First-principles data

1. NaCl-type tin telluride: HSEsol (remark: doubtful: the gap is so narrow that the bands may be crossed or inverted) calculated E_gap 0.14 eV; vs expt.: band gap 0.18 eV (NaCl type, at L)
2. cubic Hf3VN4 in Pm-3m, cubic: DFT (PBEsol) (remark: not the ground state) bulk modulus 270 GPa
3. Hf4MoGe3 in I4/mcm: DFT (PBEsol) calculated E_gap 0.00 eV
4. tetragonal YCo2Ge2 in I4/mmm, tetragonal: r²SCAN+rVV10 enthalpy of formation -0.58 eV atom⁻¹
5. monoclinic InGa3AlSb5 in Cm, monoclinic, (010) surface, thickness t = 8.8 Å: hybrid DFT (HSE06) calculated E_gap 1.23 eV
6. tetragonal LaGa3Al in I4mm, tetragonal, (100) surface, thickness t = 9.0 Å: r²SCAN+SOC (remark: doubtful: it includes the strain energy of another functional's geometry) surface energy γ 0.70 J/m2
7. tetragonal CaLaBi6 in P4/mmm, tetragonal, Bi-site As (next to 8 Bi and 4 Ca), 1 in every 24 substituted: DFT (PBEsol) DOS within ~0.4 eV of EF 0.551 states/eV per atom
8. orthorhombic Ti3MoSi4 in Pmmm, orthorhombic: TM DOS within ~0.4 eV of EF 0.607 states/eV per atom
9. YFeF6, freestanding sheet: DFT (PBEsol) CBM depth below vacuum 6.43 eV
10. tetragonal Yb5Au3 in I4/mcm, tetragonal, neutral Au self-interstitial, 32-atom supercell, Yb-rich conditions: TM (remark: doubtful: it includes the strain energy of another functional's geometry) formation energy 1.46 eV
11. rhombohedral GeBi2S2Te2 in R3m, rhombohedral, freestanding sheet, number of layers: 2: r²SCAN+rVV10 cleaving energy 0.47 J/m2
12. trigonal In3GaAs4 in P3m1, trigonal, (11-20) surface, thickness t = 10.5 Å: PBEsol+D3(BJ) IP 5.03 eV
13. SrGaTaO5 in C2/c, (110) surface, 10.4 Å film: hybrid DFT (HSE06) calculated Eg^dir 5.372 eV
14. tetragonal InGaAl2N4 in P-42c, tetragonal: mTASK calculated maximum bandgap in the neighbourhood of the Fermi energy 3.229 eV, calculated energy gap between occupied and unoccupied states 3.229 eV
15. Cd2HgTe3, (100)-cut slab, ~14 Å thick ({11-20} of the parent hexagonal lattice): PBEsol+D3(BJ)-ATM IP 5.17 eV
16. hexagonal LaZnSi in P63/mmc, hexagonal, neutral La vacancy, 24 atoms per supercell: DFT (PBEsol) DOS within ~0.4 eV of EF 0.555 states/eV per atom